Computed values

[r2SCAN with HSE06 band edges] β-lithium phosphate, Cl incorporated on the O sublattice, 4b site (0.21, 0.69, 0.4), under growth conditions most favorable to the defect: defect formation enthalpy with the Fermi energy at midgap = 2.38 eV
[r2SCAN+rVV10 with HSE06 band edges] C6H4Ag2N2O5 in P21/c, H vacancy, site 4e at 0.16 0.51 0.37, in equilibrium with the phases into which the crystal would decompose: defect formation enthalpy with the Fermi energy at midgap = 1.39 eV
[PBE0] monoclinic HfO2 in P21/c, Lu on Hf's site next to Sr on Hf's site (remark: the host may rearrange around Lu_Hf–Sr_Hf(+2); the host may rearrange around Lu_Hf–Sr_Hf(0)): charge-state transition level (2+/0) referenced to the VBM = 0.55 eV
[HSE06] BaGe2As2 in P42mc, Ba vacancy, site 2a at 0 0 0: charge-state transition level (0/−) referenced to the VBM = 0.00 eV, charge-state transition level (0/−) under the CBM = 0.70 eV, charge-state transition level (−/2−) referenced to the VBM = 0.04 eV, charge-state transition level (−/2−) under the CBM = 0.66 eV
[r2SCAN+rVV10] Bi2O5Te(120) surface in Aem2, terminated by Te over BiO: isotropic part of the surface stress tensor (positive for tension) = -0.3 N/m
[r2SCAN+rVV10] Ag2Br6Te in R-3: monolayer electron affinity χ = 4.38 eV, monolayer thickness between outermost atomic centers = 3.18 angstrom, layer strain upon isolation from the bulk = 0.0 %, repeat distance per layer in the bulk = 6.15 angstrom, distance of closest approach between atoms of different layers = 3.77 angstrom
[r2SCAN with HSE06 band edges] Al2GeSe in I-42d, antisite Ge on the Se sublattice (remark: further charges may be stable): charge-state transition level (0/−) referenced to the VBM = 0.68 eV, charge-state transition level (0/−) under the CBM = 1.13 eV, charge-state transition level (−/2−) referenced to the VBM = 1.08 eV, charge-state transition level (−/2−) under the CBM = 0.73 eV
[r2SCAN with HSE06 band edges] monoclinic gallium(III) selenide: p-type pinning energy E_pin(p) − E_VBM = -0.02 eV, E_C − E_F at the n-type dopability limit = 0.01 eV